First-principles data

formula & space group & case & theory & remark & electron effective mass m* [m0] & measured \\
\hline
tetragonal ZnSnO$_2$ & P4mm, no. 99 & - & r²SCAN+D3(BJ) & - & 0.53 & - \\
trigonal CuI (cuprous iodide) & P3m1, no. 156 & biaxial ε$_∥$ = -2%, (0001) plane & PBE+D3 & - & 0.23 & unstrained CuI (cubic (Td)): electron mass 0.3 m_e (single crystal) \\
trigonal HfSiC$_2$ & P3m1, no. 156 & - & PBEsol & doubtful & 0.60 & - \\
rhombohedral BiLi6RbO6 & R-3m & - & mBJ & - & 0.64 & - \\